At the MACE-MPA-0 (machine-learned potential) level, Au7Ag2 (P-31m) shows a compression modulus of 120 GPa.

At the PBEsol level, NbMo8 (I4/mmm, No. 139) shows a compression modulus of 269 GPa.